Simulation summary

Cs₂FNbO₃ (I4mm, No. 107); BLYP; hole mass (harmonic mean over directions) 1.734 m_e
O₂Sb₃Se₃ (I4/mmm, No. 139); optB88-vdW; theoretical band gap 0.00 eV
MgSb₄Sr₄Zn (Cm, No. 8), +1.5% biaxial strain in the (001) plane, other dimensions held; DFT-r2SCAN; hole mass (harmonic mean over directions) 0.362 m_e; energy relative to the unstrained cell 4.053 meV/atom; mean in-plane stress, positive in tension 1.343 GPa
AgNi₃ (Pmm2, No. 25); SevenNet-l3i5 (machine-learned potential); formation energy 0.24 eV per atom